Simulation summary

crystal & symmetry & system & theory & remark & result \\
\hline
VSi2 (vanadium disilicide) & #180 & hydrogen diffusing interstitially & PBEsol on rescaled r2SCAN geometries & not checked against measurements & classical migration barrier in the [001] direction (no zero-point correction) 0.38 eV; migration energy Em along [001] including r2SCAN ZPE 0.34 eV \\
the gas-phase reaction NCCHO → NCCO + H & - & - & a collision-limit estimate on ωB97M(2)//PBE0-D3(BJ) with Lindemann falloff & not checked against measurements & decadic logarithm of the maximum rate coefficient in s⁻¹ at 300 °C in 100 Pa of N2 -20.3 \\
orthorhombic Pca2_1 Hf0.5Zr0.5O2 with La and Sc on 6.25% and 6.25% of the cation sites and compensating V_O on 3.12% of the O sites & - & stress-free, one quasi-random Hf14Zr14La2Sc2O62 cell, single domain, axis 1 the long one and 3 along the polarization as counted from fluorite & DFT (LDA) & not checked against measurements; the polar phase is strongly distorted & piezoelectric coefficient d33 -0.8 pm/V; piezoelectric coefficient d31 4.4 pm/V; piezoelectric coefficient d32 -2.6 pm/V; piezoelectric coefficient d15 6.3 pm/V; piezoelectric coefficient d24 13.5 pm/V; d33,f (clamped film, along c) -0.41 pm/V \\
5-layer stack of BN in Ab Ba Cb Ba Ab stacking & - & sites lettered from the bottom, anions in capitals & rev-vdW-DF2 with spin-orbit coupling & not checked against measurements & V_2 − V_1 (mean electrostatic potential at each layer's atoms, layers numbered from the bottom) 24.2 mV; V_3 − V_2 (mean electrostatic potential at each layer's atoms, layers numbered from the bottom) -132.9 mV; V_4 − V_3 (mean electrostatic potential at each layer's atoms, layers numbered from the bottom) 132.9 mV; V_5 − V_4 (mean electrostatic potential at each layer's atoms, layers numbered from the bottom) -24.2 mV \\
reaction Ru(EtCp)2(g) + 37 O3(g) → Ru(s) + 14 CO2(g) + 37 O2(g) + 9 H2O(g) & - & - & rev-vdW-DF2 & this method missed its lab check, putting depositions too far uphill & electronic energy change of the reaction, ΔE -124.66 eV; thermodynamic driving force as ΔG of reaction at 200 °C, each gas at 1 bar -139.33 eV; thermodynamic driving force as ΔG of reaction at 300 °C, each gas at 1 bar -142.52 eV; thermodynamic driving force as ΔG of reaction at 400 °C, each gas at 1 bar -145.63 eV \\
rutile titanium dioxide & #136 & Fe_Ti defect, charge +1, spin 3/2, about C2v symmetry, nucleus: Ti with 6 O at 1.92 to 2.02 Å, 2.94 Å from the atom with the most spin, mean of 2 alike & DFT-HSE06 & this charge is never the stable one; the ground state is unsure & spin-up minus spin-down electron count in the atom's Voronoi cell 0.002 electrons; atomic s spin population ρs (PAW sphere) 0.002 electrons; integrated p spin density inside the atomic PAW sphere 0.002 electrons \\
F_O in amorphous In-Ga-Zn-O (In:Ga:Zn = 3:1:2) & - & at an O site originally bonded to Ga at 1.80 Å, In at 2.07 Å, In at 2.24 Å, Fermi level at the conduction band minimum, against ½F2 and ½O2 & HISS & a learned potential made the glass; not checked against measurements; one site in one model & energy of formation for charge state +1 -1.03 eV \\
A15 Mo3Al & Pm-3n & - & DFT-r2SCAN & not checked against measurements & ρ₀ × λ, isotropic constant electron mean free path 14.4 ×10⁻¹⁶ Ω m² \\
Al (aluminum) & #225 & Al-site Ag impurity at the edge dislocation (b = 1/2⟨110⟩), Burgers vector 1/2⟨110⟩, line along ⟨112⟩, glide plane (111), one defect per 9.8 Å of line & DFT-PBEsol & - & nearest-neighbor distance of Ag in the bulk 2.84 Å; Löwdin charge of Ag in the bulk 0.83 e \\
amorphous WO3 (a proxy for native W oxide) versus amorphous HfO2 at OH surface densities of 4.1 and 6.7 nm⁻² respectively & - & initial uptake of MoO2Cl2 after the inhibitor acetylacetone (enol) (100 Pa; a layer with a one-molecule gap in each cell wherever it stays), precursor at 10 Pa & transition-state theory on rev-vdW-DF2//r2SCAN+rVV10 (no better than guessing on published processes) & this method missed its lab check on sticking probabilities; first steps on ideal surfaces, not a film's selectivity; one patch of a glass that a learned potential made; the limits are for a further step that takes 1 s or no time; this approach missed its lab check on selectivity; uptake on HfO2 is rough; uptake on oxidised W is rough & lower bound on log10 of the oxidized W:HfO2 uptake-rate ratio at 250 °C -3.1; upper estimate of the log10 relative uptake rate, surface-oxidized W versus HfO2, at 250 °C -0.8 \\
the reaction Al(CH3)3* + TiF4* → Al(CH3)3F* + TiF3* on Al-terminated γ-TiAl(110) & - & - & rev-vdW-DF2 & this method puts whole depositions too far uphill & ΔrE for separately adsorbed species 0.76 eV \\
monoclinic hafnium oxide & #14 & Ir_i defect, net spin 1 μB at charge +2 and 0 μB at charge +1 & DFT-HSE06 & such values missed their lab check & PL band width W(0 K) for electron capture by the +2 state 0.50 eV \\
one Re atom on free-standing graphene with a single C vacancy whose 3 rim atoms are replaced by N & - & - & r2SCAN+rVV10 & this method missed its lab check & transition-state energy for passing through the sheet, relative to bulk Re 5.88 eV; energy at the through-sheet saddle point with respect to an adatom on the defect-free sheet -1.91 eV \\
free-standing ZrO2 slab (parent phase: monoclinic P21/c, orientation: (001), cation layers: 2) & - & with 2 H2O taken up on each face per 27 Å² cell & one-shot HSE06 on r2SCAN+rVV10 orbitals and geometries & not checked against measurements; sensitive to the arrangement of H & ionisation energy minus that of the adsorbate-free film (taken from the bulk valence band edge, mean of both sides) -0.84 eV \\
wurtzite AlN & P63mc & He migration by the interstitial mechanism, path: the lowest for long-range travel along one line, charge 0 & DFT-PBEsol & not checked against measurements & diffusion energy barrier 1.65 eV; pressure derivative of the migration barrier, dE_m/dP 2.0 Å3; rate of change of the diffusion barrier with equibiaxial tensile strain in the (001) plane -126 meV/%; strain derivative of the migration barrier for uniaxial stress along [100] (tensile strain positive) -44 meV/% \\
bare W(110) vs. methylated amorphous SiO2 standing in for SiOCH, σ(Si-CH3) = 2.8 nm⁻², σ(OH) = 1.4 nm⁻² & - & initial uptake of pentakis(dimethylamido)tantalum after the inhibitor (dimethylamino)trimethylsilane (100 Pa; a layer with a one-molecule gap in each cell wherever it stays, which leaves SiOCH with none), precursor at 10 Pa & transition-state theory on r2SCAN+rVV10 (no better than guessing on published processes) & this method missed its lab check on sticking probabilities; first steps on ideal surfaces, not a film's selectivity; one patch of a glass that a learned potential made; the limits are for a further step that takes 1 s or no time; the slab may have a lower form; this approach missed its lab check on selectivity; uptake on W(110) is rough & minimum log10 ratio of the uptake rate on W(110) to that on SiOCH at 150 °C -9.4; minimum log10 ratio of the uptake rate on W(110) to that on SiOCH at 250 °C -11.9; minimum log10 ratio of the uptake rate on W(110) to that on SiOCH at 350 °C -13.4; upper limit of log10 of the uptake rate on W(110) over that on SiOCH at 150 °C -6.6; upper limit of log10 of the uptake rate on W(110) over that on SiOCH at 250 °C -7.3; upper limit of log10 of the uptake rate on W(110) over that on SiOCH at 350 °C -7.7 \\
breaking of the Ge-O bond in a cluster model of GeO2, Ge(OH)2F-OGe(OH)3, on reaction with OH⁻ in the aqueous phase & - & 3 further explicit waters, etchant at 1 mol/L, associative path & B3LYP-D4/C-PCM & this method missed its lab check & Gibbs free energy increase at 25 °C between the two points that define the ωB97M-V barrier 47.8 kJ/mol \\
AP-stacked bilayer HfS2 along the sliding path from AbC AcB to AbC BaC & - & at +4% biaxial strain, sites lettered from the bottom, anions in capitals & optB86b-vdW & the same calculation in r2SCAN+rVV10 missed its lab check; sensitive to the choice of valence shells & shear soliton width (Frenkel-Kontorova model) 4.54 nm \\
polar orthorhombic (Pca21) HfO2 with In on 12.5% of the cation sites and Ta on 12.5% of the cation sites & - & stress-free, one quasi-random Hf24In4Ta4O64 cell, lowest unconstrained path found for polarization reversal in 32 formula units & r2SCAN+rVV10 & the saddle is unconfirmed & volume per cation site at the transition state 34.89 Å3; theoretical energy band gap (at the transition state) 4.46 eV \\
a-Si3N4 with 4.3 NH2/nm² and 4.3 NH/nm² & - & reaction N-H* + HfCl4 → N-HfCl3* + HCl at a full inhibitor layer of benzotriazole (bound by benzotriazole + NH2* → C6H4N3* + NH3; 3.4 per nm²), 1.16 nm² cell & ωB97M-V//r2SCAN+rVV10 & not checked against measurements; its edge-sharing tetrahedra may be unusually reactive; one patch of a glass that a learned potential made; the slab has a lower form & net reaction energy with reactants and products at infinite separation 0.31 eV \\
O2 molecule at an interstitial site in amorphous InGaZnO with an In:Ga:Zn ratio of 1:1:2 & - & at a site beside a void where it rests at charge 0 as a triplet O2 molecule, with O bonded to no metal, and O bonded to no metal, Fermi level at the conduction band minimum, against O2 gas & DFT-HSE06 & a learned potential made the glass; not checked against measurements, and a related check on crystals missed; without dispersion; one site in one model & energy of formation for charge state 0 1.33 eV; energy of formation for charge state -1 0.97 eV; energy of formation for charge state -2 0.64 eV \\
AlP (aluminum phosphide) & #216 & He in an interstitial site at the intrinsic (111) stacking fault, charge 0 & PBEsol on rescaled r2SCAN geometries (VASP) & not checked against measurements & minimum segregation energy over the fault sites (E_seg < 0 when bound) -0.188 eV \\
TaN(111) (B1, Ta-terminated)/Cu(111) (A1) heterojunction & - & listed from the bottom up, matched at 9:13 surface cells, strained by up to 1.2%, each crystal's close-packed rows turned from the last one's by 14° & RPBE & the same calculation in r2SCAN missed its lab check; an idealized interface & interfacial work of adhesion between the TaN underlayer and the Cu overlayer 3.27 J/m^2 \\
NiAl (nickel monoaluminide) & #221 & C_i defect, another low site, C next to 2 Al and 4 Ni, 1.43 Å from the nearest ideal Al site & r2SCAN+rVV10 on rescaled r2SCAN geometries & not checked against measurements & ΔE without ZPE vs. the lowest-energy r2SCAN site (C next to 2 Ni and 4 Al) 0.01 eV \\